First-principles data

the second transition state in the aqueous cleavage of the Si-Si bond of SiH-Si under the dimer of a nine-atom cage cut from Si(100) and capped with H (a cluster model of silicon) by F⁻, 3 further explicit waters, etchant at 1 mol/L, direct path with no adduct; at this point: H transfer
functional: ωB97M-V/SMD//B3LYP-D4
IAO-derived charge of the silicon center: 0.74 e
partial charge on the leaving silicon from intrinsic atomic orbital analysis: 0.01 e

tetragonal (P42/nmc) ZrO2 with N on 3.12% of the anion sites and H on 3.12% of the anion sites, fully relaxed Zr32O60N2H2 supercell
functional: r²SCAN+rVV10
remark: not checked against measurements
direction-averaged optical permittivity: 5.28

Ge-substituted GaN (P63mc, N-site dopant fraction 6.25%, dopant concentration 2.7×10²¹ cm⁻³), non-SOC calculation, ordered array of neutral impurities, host at its undoped r2SCAN lattice constants
functional: r2SCAN
remark: not checked against measurements; the valence band edge is ill-defined
energy of the lowest majority-spin VBM-derived level relative to the undoped VBM: -0.157 eV
share of the majority-spin VBM spectral weight carried by the lowest split level: 65 %
energy of the second-lowest majority-spin VBM-derived level relative to the undoped VBM: 1.917 eV
spectral weight of the 2nd-lowest sublevel of the split VB edge for majority spin: 20 %

Σ3 [1-10] tilt ATGB in fcc Al with (331) and (5 5 11) terminating planes
functional: PBEsol
remark: not checked against measurements
separation work: 2.05 J m-2

amorphous indium gallium zinc oxide (In:Ga:Zn = 10:1:1 in atomic ratio) with interstitial hydrogen, model 7 (177 atoms/cell)
functional: r2SCAN
remark: a learned potential made the glass; not checked against measurements
site-averaged energy over all O sites above the lowest-energy form found, q = +1: 0.80 eV
standard deviation of the energy over all O sites, charge +1: 0.39 eV

aqueous cleavage of the Si-Si bond of Si(OSiH3)(SiH3)(OH)-SiH3 (a cluster model of silicon with oxygen) by water, +3 explicit H2O, pure H2O, associative, not the lowest path found
functional: PBE0-D3(BJ)/SMD//B3LYP-D4
remark: this method missed its lab check
overall free-energy barrier ΔG‡ (25 °C, largest climb from the reactants or any earlier minimum): 88.6 kJ/mol

gaseous Co(allyl)(CO), name: (allyl)(carbonyl)cobalt
functional: ωB97M-V//ωB97X-D3(BJ)
ΔE for anion relaxation from the neutral equilibrium structure: -0.44 eV

the aqueous cleavage of the Si-Si bond of Si(OSiH3)(SiH3)2-SiH3 (a cluster model of silicon under its native oxide) by water, 3 further explicit waters, in pure water, associative path
functional: ωB97M-V/SMD//B3LYP-D4
remark: this method missed its lab check; a lower path may exist
gas-phase electronic energy component of the Gibbs free energy of activation at 25 °C: 120.4 kJ/mol
ΔΔG‡_solv (continuum model, 25 °C): -62.5 kJ/mol
ZPE part of the Gibbs barrier (25 °C): 2.0 kJ/mol
thermal correction to ΔH‡ at 25 °C (ZPE not included): -1.9 kJ/mol
entropic barrier −TΔS‡ at 25 °C: 49.3 kJ/mol

molybdenite (MoS2) in P63/mmc, No. 194, nearest-neighbor C_S–H_i pair, 2H polytype, at the measured lattice, charge -1, atom: S with 3 Mo at 2.40 Å and 1 C at 2.75 Å, 2.8 Å from the defect
functional: PBEsol ΔSCF on r²SCAN geometries
remark: such values missed their lab check, which had only other elements
S 2p core-level shift (CLS) referenced to the ideal bulk crystal: -0.50 eV

AlN(10-10) surface with one NH2 on every surface Al atom and one H on every surface N atom, etch step *Al + *NH2 + HBr(g) → *Al-Br + NH3(g) (HBr turning NH2 into NH3), supercell cross-section 0.93 nm²
functional: r²SCAN+rVV10
Al-Br distance in the product between the atoms that were meant to bond: 3.88 Å

theta-Al2O3 in C2/m, vacancy of O, charge -1, spin 1/2, on the O site with 3 Al at a mean 1.79 Å, about Cs symmetry, nucleus: O with 3 Al at 1.75 to 1.90 Å, 1.9 Å from the atom with the most spin, mean of 2 alike
functional: r²SCAN on HSE06 geometries
remark: in a test radical the isotropic part was over 25% off the all-electron value
¹⁷O Fermi contact term: -42.6 MHz
anisotropic part b of the ¹⁷O hyperfine interaction (A∥ = a_iso + 2b): -3.47 MHz

dissociation of SiH2Cl2* into SiHCl2* and H* on the Si-terminated C54 TiSi2(111) surface precovered with 10.3 Cl atoms/nm², cell cross-section 1.36 nm^2
functional: r²SCAN+rVV10//rev-vdW-DF2
remark: the same calculation in rev-vdW-DF2 missed its lab check on clean surfaces' barriers; the surface itself rearranges; the layer rearranges into a lower form than its reference; an adsorbed state may be short-lived; the layer has a lower arrangement that the search missed; counts from the reactant's rearranged layer; the top may be too high, as its layer is in a higher form than the reactant's; may include a further rebuilding of the surface
ETS − EIS, with the adsorbed reactant as initial state: 1.61 eV

gaseous AlH(iBu)⁺, singlet, cation of: hydrido(isobutyl)aluminium
functional: ωB97X-D3(BJ)
Al–H interatomic distance (central atom to ligand): 1.556 Å
Al–C interatomic distance (central atom to ligand): 1.903 Å
C-Al-H bond angle: 173 °

amorphous Ga-Zn oxide (Ga:Zn = 2:1), O atom (bonded to 2 Ga and 1 Zn; 3.98 Å from the defect) at interstitial H (charge +1; as a hydroxyl; nearest metals Zn at 2.3 Å, Ga at 2.4 Å, Zn at 2.6 Å, Zn at 2.8 Å and Ga at 3.1 Å)
functional: HSE06 on r²SCAN geometries
remark: such values missed their lab check; a learned potential made the glass
electric quadrupole coupling constant C_Q of the O-17 nucleus: 5.75 MHz

amorphous In-Ga-Zn oxide (In:Ga:Zn = 1:1:2), O atom (neighbours Zn at 2.00 Å (which has 4 O), In at 2.17 Å (5 O), In at 2.27 Å (5 O), In at 2.28 Å (5 O); 2.82 Å from the defect) at an O vacancy (charge +2; the missing O was bonded to 1 In, 1 Ga and 2 Zn; nearest metals Zn at 1.8 Å, In at 2.3 Å, Zn at 2.5 Å, Zn at 3.0 Å and Ga at 3.1 Å)
functional: r²SCAN with a full core hole
remark: such values missed their lab check; a learned potential made the glass; includes a lasting rearrangement of the glass
O K-edge absorption onset shift relative to the same atom without the defect: -0.01 eV
O K-edge XANES centroid shift (same atom, with defect minus without): 0.00 eV

a free-standing (0001) film of 2 cation layers cut from wurtzite (P63mc) GaN, 2×2 cell, with 3 × (OH⁻ added on the positive face and H⁺ added on the negative face) per 35 Å² cell
functional: one-shot HSE06 on r²SCAN+rVV10 orbitals and geometries
remark: not checked against measurements; sensitive to the arrangement of H; the k-mesh can miss a band edge
ionization potential E_vac − E_VBM at the positively polarized surface: 7.35 eV
ionisation energy I of the surface with negative bound charge: 5.02 eV
depth of the conduction band minimum below the vacuum level of the positive polar face: 4.02 eV
EA (negative polar face): 1.69 eV
calculated electronic band gap (counting any surface states): 3.33 eV

In(NMe2)3 adsorbed on bare amorphous InGaZnO4, intact molecule, surface coverage 0.86 nm^-2
functional: r²SCAN+rVV10
remark: one small patch, and a learned potential made the glass
distortion energy of the surface on adsorption: 1.55 eV
adsorbate deformation energy: 1.99 eV
interaction energy of the strained adsorbate and surface in the distortion/interaction analysis: -8.30 eV
E_ads,nl (nonlocal dispersion part of the adsorption energy): -0.95 eV

an extra Ga atom in hydrogenated amorphous silicon carbonitride (SiCN:H) with 39% H, charge +3, Fermi level at mid-gap, mean over cells' lowest sites
functional: r²SCAN+rVV10 on r²SCAN geometries
remark: not checked against measurements; the glass is a bond-switching model; the glass settled further in some cells
solution energy referenced to bulk Ga: 6.20 eV
formation energy with μ_Ga set to the energy of an isolated Ga atom: 3.17 eV

Si dangling bond (backed by three Si) with added F near the interface of nitrided SiO2 on Si(001), 1.4 Å on the silicon side of interface no. 1
functional: HISS
remark: one site in one model; the site was built around H, so may be tight; a lower structure may be missing; not checked against measurements
fluorine binding energy (positive when bound, relative to the free atom) for a charge-conserving reaction at q = 0: 5.70 eV
binding energy Eb with respect to a free F atom (EF at the Si VBM, Eb > 0 if bound): 5.67 eV
binding energy relative to an isolated F atom with the Fermi level at Si midgap (positive = bound): 5.70 eV
energy gained on binding a free fluorine atom when the Fermi level lies at the conduction band minimum of silicon: 5.46 eV

wurtzite AlN with 12.5% Sr and 12.5% Zr on the cation sublattice, single-domain, fully relaxed Al36Sr6Zr6N48 supercell, one special quasi-random structure
functional: PBEsol
remark: not checked against measurements
e33 piezoelectric coefficient: 1.49 C/m2
e31 piezoelectric coefficient: -0.63 C/m2
e15 piezoelectric coefficient: -0.37 C/m2
effective e31 of a clamped film: -1.29 C/m2

the gas-phase dissociative electron attachment e⁻ + BH(NEt2) → BH + NEt2⁻
functional: ωB97M-V//ωB97X-D3(BJ)
remark: not checked against measurements
minimum energy thermochemically required for the reaction at 0 K: 3.85 eV

Zn-doped (10-12)[1-210] symmetric tilt GB in hcp Ru, solute coverage of one atom per 0.69 nm²
functional: r2SCAN
remark: not checked against measurements
solute segregation energy at the as-cleaved fracture surface, no redistribution to more stable sites, relative to a substitutional site in bulk Ru (negative means attraction to the surface): -1.10 eV

the reaction SiF2I2* → SiF2I* + I* on Si-terminated Mo3Si(110)
functional: optB88-vdW//rev-vdW-DF2
remark: not checked against measurements
reaction energy with each species adsorbed separately: -0.65 eV

a single Ir adatom on Ir(111) with Al in a quarter of its top layer
functional: r²SCAN+rVV10
remark: not checked against measurements; the added element's arrangement is assumed
surface migration energy by the hopping mechanism, easiest direction: 0.338 eV